First-principles data

Crystal & Space group & Functional & Remark & Enthalpy of mixing ΔH$_{mix}$ from the Pm end members Rb$_3$LiAg$_2$Bi$_2$ and Rb$_3$LiAg$_2$Sb$_2$ [meV per atom] \\
\hline
Rb6Li2Ag4BiSb3 & Cm & GGA-PBEsol & doubtful: the cell and its end members may not have kept one structure & -0.381 \\